Compound & Space group & Method & Remark & net magnetization [μB per atom] \\
\hline
silicon carbide & Pnnm & DFT-r2SCAN & - & 0.00 \\
Na2CaSb4O12 & R-3 & DFT-r2SCAN & - & 0.00 \\
NiCuAl2 & P-3m1 & DFT-r2SCAN & - & 0.00 \\
GdCoIn5 & P4/mmm & DFT-r2SCAN & - & 0.00 \\
Ba2La5Cu12 & R-3m & DFT-r2SCAN & - & 0.00 \\
La2GeI2 & R-3m & r²SCAN+rVV10 & - & 0.00 \\
Heusler MgPd2Sb & - & DFT-r2SCAN & - & 0.00 \\
YTaON2 & Cc & DFT-HSE06 & - & 0.00 \\
rock salt indium monoselenide & Fm-3m & DFT-PBE & - & 0.00 \\
Li2BaIr3 & P6/mmm & DFT-PBE & - & 0.00 \\
TbNi2Si2 & I4/mmm & DFT-r2SCAN & 4f moments left out & 0.00 \\
Cs2Mg2(SO4)3 & P213 & DFT-r2SCAN & - & 0.00 \\
CsPt2Ag & R-3m & DFT-r2SCAN & - & 0.00 \\
Sr-122 & I4/mmm & DFT-r2SCAN & - & 0.00 \\
LaZrNb8 & P4/nmm & DFT-PBE & - & 0.00 \\
NaCaSb3O9 & R-3 & DFT-PBEsol & - & 0.00 \\
ThPd2Al3 & P6/mmm & r²SCAN+rVV10 & - & 0.00 \\
NbSBr & Imm2 & DFT-r2SCAN & - & 0.00 \\
TiGeAs & P4/nmm & DFT-r2SCAN & - & 0.00 \\
MgTlBi & Pnma & DFT-r2SCAN & - & 0.00 \\
GaAsO4 & P21/c & r²SCAN+rVV10 & - & 0.00 \\
LaNiGe & P4/nmm & r²SCAN+rVV10 & - & 0.00 \\
CsLaCu2Sb2 & P-3m1 & DFT-r2SCAN & - & 0.00 \\
Pd2Pt2Te & Cmcm & DFT-r2SCAN & the magnetic order is undecided & 0.04 \\
Ca2CdBr6 & P-31m & vdW-DF3-opt2 & - & 0.00 \\
lanthanum tantalate & I4_1/a & DFT-r2SCAN & - & 0.00 \\
Y2Os & I4/mcm & DFT-PBE & - & 0.00 \\
zinc blende ZnS & - & DFT-r2SCAN & - & 0.00 \\
CaAgAl2 & Cmcm & DFT-r2SCAN & - & 0.00 \\
CaSmSi2 & Pmmn & DFT-r2SCAN & 4f moments left out & 0.00 \\
NaCl-type cerium nitride & - & r²SCAN+rVV10 & - & 0.33 \\
AcGaGe & Imma & DFT-r2SCAN & - & 0.00 \\